Computed values

* Si, (111) facet, 12.6 Å film with H-terminated surfaces: GLLB-SC computed band gap E_g 1.67 eV; vs experiment: bulk Si (adamantine, Fd-3m): band gap 1.12 eV (300 K)
* MgCd3O4 (Pm-3m): PBE+D3 Hill-averaged shear modulus G_H 53.80 GPa, E_Hill 141.6 GPa, ν_VRH 0.316, polycrystalline longitudinal elastic wave velocity v_l 5.395 km s⁻¹, speed of sound (shear waves, polycrystal) 2.796 km s⁻¹, θ_D from elastic constants 398.0 K
* LiNbO3-type LiTaO3: DFT-r2SCAN highest Γ-point phonon frequency of the simulation cell 917.3 cm-1
* AlBNSb (R3m), (11-20) facet, 5.1 Å thin film: DFT (LDA) WF 4.58 eV